Calculated properties

* gas-phase reaction Hf(CH3O)3Cp + cyclo[OSiH2OSiH2OSiH2] → Hf(OSiH2OSiH2OSiH2(cyclo[CHCHCHCHCH]))(CH3O)3, second reactant: a molecular model of a siloxane ring of three Si; surface modeled: silica: ωB97X-D3(BJ) (remark: the new group bends back onto the metal, which a surface may not allow) charge on the hafnium centre in the product by Hirshfeld partitioning 0.83 e, Hirshfeld atomic charge of the silicon at the reaction centre in the product 0.39 e
* gas-phase reaction HfCl4 + cyclo[CH2SiH2CH2SiH2] → Hf(CH2SiH2CH2SiH2Cl)Cl3, second reactant: a molecular model of a carbosilane ring of two Si; surface modeled: a low-k organosilicate: ωB97X-D3(BJ) (remark: the new group bends back onto the metal, which a surface may not allow; the bond is only partly broken in the product) charge on the hafnium centre in the product by Hirshfeld partitioning 0.60 e, Hirshfeld atomic charge of the silicon at the reaction centre in the product 0.36 e
* gas-phase reaction HfCpCl3 + cyclo[OSiH2OSiH2OSiH2OSiH2] → Hf(OSiH2OSiH2OSiH2OSiH2(cyclo[CHCHCHCHCH]))Cl3, second reactant: a molecular model of a siloxane ring of four Si; surface modeled: silica: ωB97X-D3(BJ) (remark: the new group bends back onto the metal, which a surface may not allow) charge on the hafnium centre in the product by Hirshfeld partitioning 0.68 e, Hirshfeld atomic charge of the silicon at the reaction centre in the product 0.39 e
* gas-phase reaction Hf(N(CH3)2)3Cp + cyclo[CH2SiH2CH2SiH2] → Hf(CH2SiH2CH2SiH2N(CH3)2)(N(CH3)2)2Cp, second reactant: a molecular model of a carbosilane ring of two Si; surface modeled: a low-k organosilicate: ωB97X-D3(BJ) charge on the hafnium centre in the product by Hirshfeld partitioning 0.61 e, Hirshfeld atomic charge of the silicon at the reaction centre in the product 0.35 e